DFT results

polar orthorhombic (Pca21) ZrO2 with Ga on 3.12% of the cation sites and V on 3.12% of the cation sites, stress-free, one quasi-random Zr30GaVO64 cell
functional: r2SCAN+rVV10
effective CN of O: 3.2
mean bond length around O: 2.117 Å

In-Ga-Zn oxide (amorphous, 10:1:1 metal atomic ratio), O atom (bonded to 3 In; 3.27 Å from the defect) at interstitial H (charge -1; as H on metal; nearest metals Ga at 1.6 Å, In at 2.9 Å, In at 3.1 Å, Zn at 3.2 Å and In at 3.3 Å)
functional: HSE06 on r2SCAN geometries
remark: such values missed their lab check; a learned potential made the glass; the structure isn't a minimum in HSE06; usually not the lowest form at this charge
¹⁷O NMR quadrupolar coupling parameter C_Q: 6.07 MHz

the reaction CH3CH2OH* → CH2CH2OH* + H* on Ir(111) precovered with 1.9 (Cp) per nm², 1.61 nm² cell
functional: rev-vdW-DF2
remark: this method missed its lab check on clean surfaces' barriers; the layer has a lower arrangement that the search missed
forward activation barrier from the adsorbed reactant: 0.83 eV
reverse activation energy relative to the separately adsorbed products: 0.98 eV

antipolar orthorhombic (Pbca) Hf0.5Zr0.5O2 with Ga on 6.25% of the cation sites and P on 6.25% of the cation sites, stress-free, one quasi-random Hf14Zr14Ga2P2O64 cell
functional: DFT (LDA)
remark: not checked against measurements
min(apc, bpc, cpc): 4.977 Å
middle pseudocubic lattice parameter: 5.031 Å
maximum pseudocubic lattice parameter: 5.132 Å

GaN, pair made of a substitutional Sc impurity at the Ga site and a substitutional Sc impurity at the Ga site, charge 0, atom: N with 2 Ga at 1.93 Å and 2 Sc at 2.05 to 2.06 Å, 2.0 Å from the defect
functional: DFT-r2SCAN
net Bader charge on N in the ground state: -1.71 e
Bader charge difference Δq of N (defective minus pristine crystal): -0.10 e

In-Ga-Zn oxide (amorphous, 3:2:1 metal atomic ratio), In atom (bonded to 6 O; 3.88 Å from the defect) at an O vacancy (charge +2; the missing O was bonded to 1 In and 2 Ga; nearest metals In at 2.3 Å, Ga at 2.3 Å, Ga at 2.4 Å, In at 2.9 Å and In at 3.4 Å)
functional: DFT-r2SCAN
remark: not checked against measurements; a learned potential made the glass; includes a lasting rearrangement of the glass; without the cell's charged background, about 0.2 eV higher per unit of positive charge; with the core hole its sign may differ
In 1s XPS binding energy shift (initial-state approximation) referenced to the mean of all In sites in the defect-free film: 0.13 eV
defect-induced initial-state shift in the In 1s binding energy of the same atom: -0.04 eV

C₃≡Si• defect near the nitrided SiO2/4H-SiC interface on the (0001) and (000-1) faces, 0.7 Å into the 4H-SiC from interface 1, the Si face, (0001), of 4H-SiC against nitrided SiO2, total charge 0, reaction: Si-H + NH3 → Si-NH2 + H2
functional: r2SCAN + harmonic transition-state theory
remark: one path at one site in one model; an end point may not be fully relaxed; only H's modes are counted; no tunnelling; not checked against measurements
kf,H/kf,D at 125 °C: 4.5
kf,H/kf,D at 400 °C: 2.6
reverse H/D kinetic isotope effect at 125 °C: 2.4
reverse H/D kinetic isotope effect at 400 °C: 2.0

substitutional Ga on the As site near the interface of Al2O3 on cation-terminated In0.5Ga0.5As(001), 2.6 Å into the In0.5Ga0.5As from interface 1, the upper cation-terminated (001) face of In0.5Ga0.5As against Al2O3, site bonded to 2 Ga + 2 In
functional: DFT-r2SCAN
remark: one site in one model; shallow levels aren't counted; includes a wider rearrangement of the stack; its depth differs with its charge
energetically favoured charge state with EF at the top of the In0.5Ga0.5As valence band: 2 e
stable defect charge state at EF = EC of In0.5Ga0.5As: 0.00 e

H/Si0.5Ge0.5(100)-(2×1) with two H per dimer, one on each atom, N atom (in NH2; bonded to 2 H, and to Si of the surface) of reacted NH (turned into NH2 (with H from the slab, on Si)), areal coverage of 0.82 per square nanometer
functional: HSE06 ΔSCF on r2SCAN+rVV10 geometries
remark: one random arrangement of the alloy; other products may be lower
N 1s core ionization energy (relative to the vacuum level of the surface with no adsorbate, calibrated using one experimental peak): 403.03 eV

bixbyite In2O3 (Ia-3), substitutional Te impurity at the O site, spin state with total moment 1 μB for defect charge +3 and 0 μB for defect charge +2, metastable form of the defect at charge +3
functional: DFT-r2SCAN
remark: it has rearranged away from the named sites; one charge is never the lowest (negative U); from an extrapolated curve; such barriers missed their lab check, and real ones can be far lower
Marcus barrier height for electron trapping at the defect with charge +3: 0.13 eV

cubic Sc2O3 (Ia-3), vacancy on the O sublattice, total magnetic moment 1 μB for q = +1 and 0 μB for q = 0
functional: DD-r2SCAN
remark: such values missed their lab check
Franck–Condon relaxation energy in charge state +1 after a vertical transition from charge state 0: 0.90 eV
Huang–Rhys factor in charge state +1, starting from the geometry of charge state 0: 16
effective phonon frequency ħΩ for charge state +1 in the +1/0 configuration coordinate diagram: 49 meV
Franck–Condon relaxation energy in charge state 0 after a vertical transition from charge state +1: 0.87 eV
Huang–Rhys factor in charge state 0, starting from the geometry of charge state +1: 15
effective phonon frequency ħΩ for charge state 0 in the +1/0 configuration coordinate diagram: 48 meV

amorphous In-Ga-Zn oxide (In:Ga:Zn = 2:3:1), O atom (bonded to 2 In, 1 Ga and 1 Zn at 1.96 to 2.33 Å), defect-free, quenched sample 6
functional: r2SCAN with semicore states
remark: such values missed their lab check; a learned potential made the glass
¹⁷O NMR quadrupolar coupling parameter C_Q: -2.08 MHz

In-Ga-Zn oxide (amorphous, 2:1:1 metal atomic ratio), O atom (of a hydroxyl; neighbours Zn at 2.02 Å (which has 4 O), In at 2.11 Å (6 O); H at 0.973 Å; 0.97 Å from the defect) at interstitial H (charge -1; as a hydroxyl; nearest metals Zn at 2.6 Å, Ga at 2.7 Å, In at 2.7 Å, In at 2.7 Å and Zn at 3.1 Å)
functional: r2SCAN ΔSCF
remark: a learned potential made the glass; it may ionize in a larger cell; metals trap two of the electrons, and in HSE06 such forms are almost never as stable as charge +1; without the cell's charged background, about 0.2 eV higher per unit of positive charge
O 1s core-level shift (CLS) from the mean O binding energy in the pristine film: 0.60 eV

amorphous indium zinc oxide with an atomic In:Zn ratio of 5:1, In atom (bonded to 5 O at 2.11 to 2.17 Å), defect-free quenched configuration #7
functional: LAK on r2SCAN geometries
remark: such values missed their lab check, which had only other elements; a learned potential made the glass
¹¹⁵In quadrupolar coupling constant C_Q: 187 MHz

α-Al2O3, pair made of a substitutional Hf impurity at the Al site and a vacancy on the Al sublattice, charge -1, spin 1/2, about C1 symmetry, nucleus: Al with 6 O at 1.84 to 1.99 Å, 1.99 Å from the atom with the most spin
functional: DD-PBE0 on HSE06 geometries
remark: the isotropic part lacks core polarization
isotropic hyperfine parameter a for ²⁷Al: -12.1 MHz
²⁷Al dipolar hyperfine coupling b (A∥ = a_iso + 2b): 1.05 MHz

Ge3N4 (P63/m), β-Si3N4-type structure, in tension along [2-1-10], other stresses relaxed
functional: DFT-r2SCAN
ρv² of the slowest elastic wave at 17.5% elongation: 36.4 GPa